Simulation summary

P21/m Ta2Se3(10-1) on Fm-3m MgS(100); r2SCAN+rVV10 (remark: this method failed a lab check: work of separation); separation work: 0.322 J/m2
monoclinic vanadium pentoxide (001) deposited on hexagonal indium nitride (0001)A; r2SCAN+rVV10; separation work: 1.46 J/m2; shortest interatomic distance across the interface: 1.39 angstrom
Fm-3m InTe(111) on F-43m GaP(110); r2SCAN+rVV10 with HSE06 band edges (remark: this method failed a lab check: a barrier's change between two metals on one substrate); electron Schottky barrier: 1.12 eV; hole Schottky barrier: 1.09 eV
cubic erbium arsenide (100) deposited on orthorhombic iron diphosphide (101); r2SCAN+rVV10 (remark: this method failed a lab check: work of separation); separation work: 1.80 J/m2
cubic lithium chloride (100)/orthorhombic silicon disulfide (010) interface; r2SCAN+rVV10 with HSE06 band edges; hole barrier from LiCl into SiS₂: -0.855 eV; electron barrier from SiS₂ into LiCl: 3.16 eV
monolayer molybdenum diselenide on a lead(111) electrode; r2SCAN+rVV10 with HSE06 band edges (remark: this method failed a lab check: a barrier's change between two contacts, against spectra); electron Schottky barrier: 0.452 eV; hole Schottky barrier: 1.35 eV
cubic TaIr₃(111) deposited on rhombohedral lanthanum aluminate (0001), fit 3; r2SCAN+rVV10 (remark: this method failed a lab check: work of separation); separation work: 1.57 J/m2
cubic lithium fluoride (100) deposited on rhombohedral strontium cyanamide (011̄2); r2SCAN+rVV10; separation work: 0.362 J/m2; shortest interatomic distance across the interface: 2.14 angstrom; interface dipole: -0.150 eV
barium strontium oxide (BaSrO₂) [R3̄m, no. 166]; r2SCAN; enthalpy of formation: -2.85 eV per atom
tetragonal zinc antimonate (100)/cubic potassium zinc fluoride (100) interface; r2SCAN+rVV10 with HSE06 band edges; hole barrier from ZnSb₂O₆ into KZnF₃: 0.635 eV; electron barrier from KZnF₃ into ZnSb₂O₆: -2.93 eV
AlN/GaN on GaN(0001); HSE06+SOC; electron barrier from AlN into GaN: -1.37 eV; theoretical band gap of AlN: 5.08 eV; theoretical band gap of GaN: 3.22 eV [experiment: the interface of GaN with AlN: conduction band offset = 2.1 eV (in size)]
calcium lead titanium oxide (Ca₄PbTi₃O₁₂) [P2₁, no. 4]; r2SCAN; K_0: 156 GPa
In0.5Ga0.5As/In0.3125Ga0.6875As on InP(001); HSE06+SOC; hole barrier from In₀.₅Ga₀.₅As into In₀.₃₁₂₅Ga₀.₆₈₇₅As: -0.0705 eV; theoretical band gap of In₀.₅Ga₀.₅As: 0.652 eV; theoretical band gap of In₀.₃₁₂₅Ga₀.₆₈₇₅As: 0.589 eV
tetragonal hafnium oxide (100) deposited on tetragonal magnesium hydride (110); r2SCAN+rVV10; separation work: 1.32 J/m2; shortest interatomic distance across the interface: 1.91 angstrom; interface dipole: -1.18 eV
cubic zinc sulfide (100) deposited on orthorhombic Bi₂TeO₅(100); r2SCAN+rVV10; separation work: 0.635 J/m2; shortest interatomic distance across the interface: 2.01 angstrom; interface dipole: 1.16 eV
cubic potassium sulfide (110)/rhombohedral KPrS₂(101̄4) interface; r2SCAN+rVV10 with HSE06 band edges (remark: 4f levels left out); hole barrier from K₂S into KPrS₂: 0.0464 eV; electron barrier from KPrS₂ into K₂S: 0.326 eV
hexagonal NdGa₂(101̄1) deposited on cubic copper(110), fit 3; r2SCAN+rVV10; separation work: 2.47 J/m2; shortest interatomic distance across the interface: 2.32 angstrom; work function difference (NdGa₂ minus Cu): -0.614 eV
tungsten(111) (Im3̄m)/cubic zinc sulfide (111)A, fit 2; r2SCAN+rVV10 with HSE06 band edges (remark: this method failed a lab check: a barrier's change between two metals on one substrate); electron Schottky barrier: 0.903 eV; hole Schottky barrier: 2.50 eV
tetragonal Ta₄N₅(001) deposited on cubic magnesium oxide (100); r2SCAN+rVV10 (remark: this method failed a lab check: work of separation); separation work: 2.58 J/m2
hexagonal aluminum nitride (101̄0) deposited on hexagonal indium nitride (101̄0); r2SCAN+rVV10; separation work: 1.98 J/m2; shortest interatomic distance across the interface: 1.55 angstrom; interface dipole: -0.316 eV
CsCl-type MgPd, partner: Cu(001), face: (0 0 1); r2SCAN; work of adhesion at the interface with Cu(001) calculated with the r2SCAN functional: 2.54 J/m2; ratio of work of adhesion to work of cohesion for the interface with Cu(001) (DFT-r2SCAN): 0.73
Fd-3m SrPd2(100) on P-43m Cu3NbSe4(100); r2SCAN+rVV10; shortest interatomic distance across the interface: 2.40 angstrom; interface dipole: -0.673 eV
hexagonal boron nitride (0001)/titanium dioxide (110) (P4₂/mnm) interface; r2SCAN+rVV10 with HSE06 band edges; hole barrier from BN into TiO₂: 1.67 eV; electron barrier from TiO₂ into BN: 3.81 eV
cubic strontium telluride (100) deposited on tetragonal tristrontium silicate (101); r2SCAN+rVV10; separation work: 0.981 J/m2; shortest interatomic distance across the interface: 2.28 angstrom; interface dipole: 0.829 eV